Simulation summary

Formula & Symmetry & Method & Result \\
\hline
ordered Mg1.5Zn1.5Mn & #224 & r2SCAN & maximum on-site magnetic moment 3.97 μB; volume magnetization μ_0M 0.68 T; abs((N_↑ − N_↓)/(N_↑ + N_↓)) at E_F 19 %; energy advantage of parallel spin alignment over the best alternative arrangement 48 meV per magnetic atom \\
KTcO2F & I41/amd & r2SCAN+rVV10 & maximum on-site magnetic moment 1.42 μB; volume magnetization μ_0M 0.00 T; energy advantage of parallel spin alignment over the best alternative arrangement -279 meV per magnetic atom \\